| compound | space group | case | method | remark | result |
|---|---|---|---|---|---|
| spinel Mg2VO4 | - | chlorine replacing oxygen, with 6.25% chlorine | DFT (r2SCAN) | doubtful: the cells may differ in a second way, such as a distortion that only some of them made, so their differences needn't come from the stated change | density of states N(E) averaged over approximately EF ± 0.4 eV 0.223 states/eV per atom |
| Al5GaS6 | Cm | - | r2SCAN+D3(BJ) | - | crystal density 2.514 g/cm^3; average distance from each atom to its closest neighbor 2.305 Å; lattice constant b 3.573 Å; c-axis lattice parameter 9.440 Å; conventional-cell β 104.7 °; mean interatomic distance between gallium and its 4 nearest neighbouring atoms 2.386 Å |